Simulation summary

compound  symmetry  functional  result
Ba1 Rb2 Te4 U1  P2/m  r²SCAN+rVV10  mean Bader charge (Rb) 0.78 e; mean Bader charge (Ba) 1.39 e; mean Bader charge (U) 1.83 e; mean Bader charge (Te) -1.20 e
Al1 Se4 Y6  Cmcm  r²SCAN+rVV10  mean Bader charge (Y) 1.48 e; mean Bader charge (Al) -2.38 e; mean Bader charge (Se) -1.63 e
Al4 Ga1 W1  P6322  r2SCAN  mean Bader charge (W) -3.05 e
Co1 Pt2  I41/amd  r2SCAN  mean Bader charge (Co) 0.69 e; mean Bader charge (Pt) -0.34 e
Ir2Al8Si  C2/m  r2SCAN  mean Bader charge (Ir) -5.57 e
Li1 N3 Pu2  Immm  r2SCAN  mean Bader charge (Li) 0.89 e; mean Bader charge (Pu) 2.00 e; mean Bader charge (N) -1.63 e
Ba2 Ge1 Rh1  R3m  r²SCAN+rVV10  mean Bader charge (Ba) 0.82 e; mean Bader charge (Rh) -1.06 e; mean Bader charge (Ge) -0.58 e
F2 Mo1 O1  I4/m  r²SCAN+U  mean Bader charge (Mo) 2.50 e; mean Bader charge (O) -1.04 e; mean Bader charge (F) -0.73 e
C22H14N2  P-1  r²SCAN+rVV10  mean Bader charge (H) 0.08 e
As2 Ni1 O1  C2/m  r2SCAN  mean Bader charge (Ni) 0.96 e; mean Bader charge (As) 0.03 e; mean Bader charge (O) -1.03 e
C19H12ClF3O3  P-1  r²SCAN+rVV10  mean Bader charge (H) 0.13 e
Co2 O4 Rb5  P-1  r2SCAN  mean Bader charge (Rb) 0.79 e; mean Bader charge (Co) 0.64 e; mean Bader charge (O) -1.31 e